compound	space group	case	theory	remark	result
thallium indium bromide (TlInBr$_3$)	R3	mercury on the indium site (Hg$_{In}$) (site 2 of 2), 1 of 6 replaced	AM05	doubtful: it includes the strain energy of another functional's geometry	substitutional energy 1.0 eV
Mg2CdZnO4	I-42m	-	DFT-r2SCAN	-	hole effective mass m$_h$* harmonically averaged over directions 0.847 m₀